Simulation summary

crystal  theory  remark  result
silicon phosphorus oxide glass (Si$_{0.89}$P$_{0.11}$O$_{2.055}$)  r2SCAN+rVV10  a learned potential made the glass  mass density (ρ) 2.31 g/cc
Zr-doped TiO$_{2}$ glass (22 cation % Zr)  r2SCAN+rVV10  a learned potential made the glass  mass density (ρ) 4.30 g/cc
hafnium tantalum zirconium aluminum oxide glass (Ta/(Hf+Ta+Zr+Al) = 0.28, Zr/(Hf+Ta+Zr+Al) = 0.09, Al/(Hf+Ta+Zr+Al) = 0.05)  r2SCAN+rVV10  a learned potential made the glass  mass density (ρ) 8.290 g/cc; Young's modulus of elasticity 124.508 GPa; avg. CN of cations 6.106; mean bond length 2.064 Å; formation energy E$_{f}$ -3.479 eV atom⁻¹
amorphous As20In18Se62  r2SCAN+rVV10  a learned potential made the glass  mass density (ρ) 4.903 g/cc; Young's modulus of elasticity 22.008 GPa; mean coordination number (MCN) 3.077; mean bond length 2.592 Å; formation energy E$_{f}$ -0.267 eV atom⁻¹
amorphous Ge20Si9S71  a learned potential  -  mass density (ρ) 2.089 g/cc; atom density 31.592 atoms/nm³; average CN 2.590
Fe-Co-Ta glass (34 at.% Co and 11 at.% Ta, balance Fe)  r2SCAN  a learned potential made the glass; some cells are partly ordered  mass density (ρ) 9.54 g/cc
Se-Sb-Si-Te glass (28 at.% Sb, 27 at.% Si and 10 at.% Te, balance Se)  r2SCAN+rVV10  a learned potential made the glass  mass density (ρ) 4.42 g/cc
SiAlCaON glass (23.4 at.% Si, 9.2 at.% Al, 5.8 at.% Ca, 51.7 at.% O and 9.9 at.% N)  r2SCAN+rVV10  a learned potential made the glass  mass density (ρ) 2.645 g/cc; Young's modulus of elasticity 94.667 GPa; avg. CN of cations 4.322; mean bond length 1.839 Å; formation energy E$_{f}$ -2.748 eV atom⁻¹
AlLaON glass (26.9 at.% Al, 17.9 at.% La, 30.9 at.% O and 24.3 at.% N)  r2SCAN+rVV10  a learned potential made the glass  mass density (ρ) 4.72 g/cc
boron lithium aluminum oxide glass (Li/(B+Li+Al) = 0.32, Al/(B+Li+Al) = 0.31)  r2SCAN+rVV10  a learned potential made the glass  mass density (ρ) 2.359 g/cc; Young's modulus of elasticity 74.184 GPa; avg. CN of cations 3.779; mean bond length 1.737 Å; formation energy E$_{f}$ -2.762 eV atom⁻¹
amorphous Ge34Te50S16  r2SCAN+rVV10  a learned potential made the glass  mass density (ρ) 4.902 g/cc; Young's modulus of elasticity 22.209 GPa; mean coordination number (MCN) 2.713; mean bond length 2.558 Å; formation energy E$_{f}$ -0.016 eV atom⁻¹
Ti-Hf-O glass (cation ratio Ti:Hf = 55:45)  r2SCAN+rVV10  a learned potential made the glass  mass density (ρ) 6.70 g/cc
Se-Ge-Sb glass (11 at.% Ge and 11 at.% Sb, balance Se)  r2SCAN+rVV10  a learned potential made the glass  mass density (ρ) 4.494 g/cc; Young's modulus of elasticity 14.728 GPa; mean coordination number (MCN) 2.361; mean bond length 2.449 Å; formation energy E$_{f}$ -0.074 eV atom⁻¹
silicon magnesium oxide glass (Mg/(Si+Mg) = 0.39)  r2SCAN+rVV10  a learned potential made the glass  mass density (ρ) 2.62 g/cc
tantalum silicon oxide glass (Ta$_{0.89}$Si$_{0.11}$O$_{2.445}$)  r2SCAN+rVV10  a learned potential made the glass  mass density (ρ) 6.884 g/cc; Young's modulus of elasticity 89.673 GPa; avg. CN of cations 5.411; mean bond length 1.923 Å; formation energy E$_{f}$ -3.010 eV atom⁻¹
silicon yttrium titanium oxide glass (Y/(Si+Y+Ti) = 0.26, Ti/(Si+Y+Ti) = 0.08)  a learned potential  -  mass density (ρ) 3.034 g/cc; atom density 69.545 atoms/nm³; cation coordination number (average) 4.681
Co-P glass (19 at.% P, balance Co)  r2SCAN  a learned potential made the glass  mass density (ρ) 8.163 g/cc; mean coordination number (MCN) 11.95; mean bond length 2.481 Å; formation energy E$_{f}$ -0.084 eV atom⁻¹
amorphous As24Sb7S69  r2SCAN+rVV10  a learned potential made the glass  mass density (ρ) 3.015 g/cc; Young's modulus of elasticity 14.969 GPa; mean bond length 2.286 Å; formation energy E$_{f}$ -0.045 eV atom⁻¹
W-Mo glass (37 at.% Mo, balance W)  r2SCAN  a learned potential made the glass; some cells are partly ordered  mass density (ρ) 15.4 g/cc
Ge-Sb-Se-Te glass (23 at.% Sb, 18 at.% Se and 16 at.% Te, balance Ge)  r2SCAN+rVV10  a learned potential made the glass  mass density (ρ) 5.399 g/cc; Young's modulus of elasticity 33.929 GPa; mean coordination number (MCN) 3.163; mean bond length 2.627 Å; formation energy E$_{f}$ 0.031 eV atom⁻¹
hafnium silicon aluminum oxide glass (Si/(Hf+Si+Al) = 0.38, Al/(Hf+Si+Al) = 0.11)  r2SCAN+rVV10  a learned potential made the glass  mass density (ρ) 6.00 g/cc
amorphous As27Ge18Se55  r2SCAN+rVV10  a learned potential made the glass  mass density (ρ) 4.32 g/cc
boron magnesium silicon oxide glass (Mg/(B+Mg+Si) = 0.31, Si/(B+Mg+Si) = 0.12)  r2SCAN+rVV10  a learned potential made the glass  mass density (ρ) 2.364 g/cc; Young's modulus of elasticity 63.406 GPa; avg. CN of cations 3.734; mean bond length 1.668 Å; formation energy E$_{f}$ -2.716 eV atom⁻¹
Se-As glass (29 at.% As, balance Se)  r2SCAN+rVV10  a learned potential made the glass  mass density (ρ) 4.35 g/cc